- gaseous Mn(OH)(Me-amd)⁻, quintet, anion of: (N,N'-dimethylacetamidinato)(hydroxo)manganese: PBE0-D3(BJ)//ωB97X-D3(BJ) electronic energy of the S = 3 state relative to the S = 2 state 0.13 eV